First-principles data

| Formula | System | Functional | Remark | Minimum first-shell coordination distance d_min of Br [Å] | Transverse in-plane strain ε_trans [%] |
|---|---|---|---|---|---|
| Cd2AsBr | nanosheet, +1.6% uniaxial strain in its plane, at right angles to a shortest lattice vector | PBE | doubtful: the k-mesh, or the interpolation on it, may be too coarse | 2.880 | -1.113 |